Calculated properties

## rhombohedral ordered AlP<sub>0.6</sub>As<sub>0.2</sub>Sb<sub>0.2</sub> (R3m)
r2SCAN meta-GGA results
CBM effective mass: 0.34 m_0

## monoclinic ordered BeGeP<sub>1.5</sub>Sb<sub>0.5</sub> (C2)
PBEsol+D3(BJ) results
CBM effective mass: 0.32 m_0

## rhombohedral Cu<sub>3</sub>K<sub>2</sub>CsAs<sub>2</sub> (R-3m)
r2SCAN meta-GGA results
CBM effective mass: 0.35 m_0

## monoclinic PbGe<sub>2</sub>F<sub>6</sub> (C2/m)
r2SCAN meta-GGA results
CBM effective mass: 0.79 m_0

## monoclinic AgBaBr<sub>3</sub> (C2/m)
r2SCAN meta-GGA results
CBM effective mass: 0.35 m_0

## cubic PdBaF<sub>6</sub> (Fm-3m)
DFT (PBEsol) results
remark: doubtful
CBM effective mass: 1.13 m_0

## tetragonal Pb<sub>2</sub>AcNaS<sub>4</sub> (I4/mmm)
mTASK results
CBM effective mass: 0.21 m_0

## tetragonal AlLiI<sub>4</sub> (I-4)
DFT-LDA results
CBM effective mass: 0.75 m_0